First-principles data

We ran r2SCAN on NaSeH [R3m, #160] and found that its gap slope with pressure is 121 meV/GPa, its computed gap slope with log volume is -2.43 eV, its computed least direct gap slope with log volume is -2.43 eV and its hydrostatic bulk modulus is 20.0 GPa. When quadruple perovskite Ti4Cu3SrO12 is calculated with r2SCAN, the gap slope with pressure is -0.4 meV/GPa, the computed gap slope with log volume is 0.09 eV, the computed least direct gap slope with log volume is 0.19 eV, the log moment slope with log volume is 0.22 and the hydrostatic bulk modulus is 225 GPa.